Within MACE-MPA-0 (machine-learned potential), orthorhombic Cd2SnGeSb4 (#40) is found to have a lowest optical-branch frequency at the BZ center (negative for an imaginary mode) of 20.04 cm^-1. Ir2PtPd (P4/mmm) was studied in PBEsol, where its lowest optical-branch frequency at the BZ center (negative for an imaginary mode) equals 92.73 cm^-1. monoclinic Ta4TiFe (#12) was studied in PBEsol, where its lowest optical-branch frequency at the BZ center (negative for an imaginary mode) equals 98.30 cm^-1. trigonal Ba3Mg2Cu2As4 (#164) was studied in PBEsol, where its lowest optical-branch frequency at the BZ center (negative for an imaginary mode) equals 47.72 cm^-1. Within PBEsol, orthorhombic TiCoGa2 (#63) is found to have a lowest optical-branch frequency at the BZ center (negative for an imaginary mode) of 108.9 cm^-1. monoclinic C6H14O5 (#5) (1.5 GPa) was studied in r²SCAN+D3(BJ), where its lowest optical-branch frequency at the BZ center (negative for an imaginary mode) equals 73.44 cm^-1. Within r2SCAN, orthorhombic PtO2F (#20) is found to have a lowest optical-branch frequency at the BZ center (negative for an imaginary mode) of 75.73 cm^-1. Within MACE-MPA-0 (machine-learned potential), tetragonal Ti2MoCo6Al3 (#123) is found to have a lowest optical-branch frequency at the BZ center (negative for an imaginary mode) of 68.13 cm^-1. Ta3Ni4 (I4/mmm) was studied in MACE-MPA-0 (machine-learned potential), where its lowest optical-branch frequency at the BZ center (negative for an imaginary mode) equals 71.70 cm^-1. Within PET-OMat-S (machine-learned potential), orthorhombic lanthanum sesquitelluride (La2Te3) (#70) is found to have a lowest optical-branch frequency at the BZ center (negative for an imaginary mode) of 23.31 cm^-1. Within PBEsol, hexagonal CrFe3 (#187) is found to have a lowest optical-branch frequency at the BZ center (negative for an imaginary mode) of 123.9 cm^-1. rhombohedral Ga2O6BrCl (#160) was studied in PBEsol, where its lowest optical-branch frequency at the BZ center (negative for an imaginary mode) equals 30.71 cm^-1, its average high-frequency dielectric constant equals 3.882, its direction-averaged n(0) equals 1.970 and its birefringence Δn (n_e − n_o) equals -0.229. V7Mo (P4/mmm) was studied in SevenNet-0 (machine-learned potential), where its lowest optical-branch frequency at the BZ center (negative for an imaginary mode) equals 26.16 cm^-1. tetragonal NpIr2Si2 (#129) (uniaxial ε_[001] = +2.25%, ε_⊥ = 0) was studied in PET-OMat-S (machine-learned potential) (remark: not the ground state), where its lowest optical-branch frequency at the BZ center (negative for an imaginary mode) equals 60.37 cm^-1. tetragonal GdPt3Ge (#99) was studied in PET-OMat-S (machine-learned potential), where its lowest optical-branch frequency at the BZ center (negative for an imaginary mode) equals 59.93 cm^-1. orthorhombic titanium orthosilicate (TiSiO4) (#47) (-3% equibiaxial strain in (001)) was studied in PBEsol (remark: doubtful), where its lowest optical-branch frequency at the BZ center (negative for an imaginary mode) equals -54.86 cm^-1, its average high-frequency dielectric constant equals 5.750 and its direction-averaged n(0) equals 2.398. cubic InV4NiSe8 (#216) was studied in PBEsol, where its lowest optical-branch frequency at the BZ center (negative for an imaginary mode) equals 88.18 cm^-1. Within PET-MAD-S 1.6 (machine-learned potential), monoclinic Ag2ZnSiS2Se2 (#5) is found to have a lowest optical-branch frequency at the BZ center (negative for an imaginary mode) of 41.12 cm^-1. Within r²SCAN+D3(BJ), triclinic C14H22CuN4 (#2) is found to have a lowest optical-branch frequency at the BZ center (negative for an imaginary mode) of -39.47 cm^-1. Within EAM (force field), tetragonal Pt2Ag3 (#139) is found to have a lowest optical-branch frequency at the BZ center (negative for an imaginary mode) of 55.58 cm^-1. CF4 (C2/c) (at 2 GPa) was studied in r²SCAN+D3(BJ), where its lowest optical-branch frequency at the BZ center (negative for an imaginary mode) equals 58.47 cm^-1. orthorhombic TaTi2Cr4Mo (#47) was studied in MACE-MPA-0 (machine-learned potential), where its lowest optical-branch frequency at the BZ center (negative for an imaginary mode) equals 92.91 cm^-1. cubic TlVN2 (#227) was studied in PET-MAD-S 1.6 (machine-learned potential), where its lowest optical-branch frequency at the BZ center (negative for an imaginary mode) equals -214.5 cm^-1. Within MACE-MPA-0 (machine-learned potential), Co7Ni (P-6m2) is found to have a lowest optical-branch frequency at the BZ center (negative for an imaginary mode) of 124.3 cm^-1.